DFT results

r²SCAN with semicore states predicts that an O atom (bonded to 1 In, 1 Ga and 2 Zn at 1.87 to 2.24 Å) in low-density non-crystalline InGaZnO4 (mass density 5.24 g/cm³) (defect-free, quenched sample 8) (remark: such values missed their lab check; a learned potential made the glass) has a ¹⁷O C_Q of -2.53 MHz.